Computed values

* Fe$_{2}$PtNi (C2/m, #12), (010) slab, 4.0 Å film: DFT (PBE) mean distance to the nearest neighbour 2.446 Å, distance between the film's outermost nuclei 2.748 Å, shortest distance between two atoms 2.321 Å
* Al$_{4}$Ga$_{2}$PAs$_{2}$Sb$_{3}$ (Pm, #6): DFT (PBE) formation energy -0.28 eV/atom
* Pb$_{6}$SiO$_{8}$ (P6$_{3}$mc, #186), point defect Li$_{i}^{×}$, 30-atom cell: DFT (PBEsol) largest shift of a host atom 0.398 Å
* NbWS$_{4}$ (Cm, #8), two-dimensional structure, 2 layers: DFT (LDA) work function 6.21 eV
* wurtzite InN, (11-20) slab, 3.5 Å film: PW91 ionization potential 5.55 eV
* TaWTe$_{4}$ (P-6m2, #187), point defect I$_{Te}$ (next to 3 W), 25% I: MS2 density of states within about 0.4 eV of the Fermi level 0.819 states/eV per atom
* Fe$_{4}$Cu$_{2}$PtNi (Amm2, #38): DFT (PBEsol) magnetic moment 1.45 μB/atom
* WMoN (I-4m2, #119), (100) slab, 8.5 Å film: DFT (LDA) work function 4.38 eV